First-principles data

r²SCAN run on Ni3In2Ga in P6/mmm finished: net magnetic moment = 0.00 μB per atom
r²SCAN run on K3Ga2N3 in Cmcm, #63 finished: net magnetic moment = 0.00 μB per atom